Calculated properties

Q: What does PBE give for CoNi2Si6 (P-3m1)?
A: The density of states within about 0.2 eV of the Fermi energy is 0.169 states/eV per atom.

Q: What does HSE06 give for a 2D sheet of ordered Zr0.5Ti0.5Te2?
A: The calculated VBM–CBM gap is 0.00 eV.

Q: What does PBEsol give for LiMg2 (P-3m1) (+1.5% uniaxial strain along [11-20])?
A: The cell volume per atom is 21.7 A^3/atom.

Task: estimate the vdW-DF-cx result for Cd2ZnS2Se (Imm2).
Answer: calculated VBM–CBM gap 1.18 eV

Q: What does PBE+D3(BJ) give for Bi2Te2S (R-3m) (+2.4% biaxial strain in the (0001) plane)?
A: The E_strain is 7.653 meV atom⁻¹ and the mean in-plane stress σ_∥ (positive = tensile) is 1.643 GPa.

Task: estimate the PBEsol result for Li4TaBiV2O12 (R3).
Answer: cell volume per atom 10.1 A^3/atom

Q: What does MACE-MPA-0 (machine-learned potential) give for ZnNi2O4 (Fd-3m) (+1.2% biaxial strain in the (111) plane)?
A: The cell volume per atom is 10.4 A^3/atom.

Task: estimate the PET-OMat-S (machine-learned potential) result for InGaAlP3 (Cm).
Answer: cell volume per atom 22.6 A^3/atom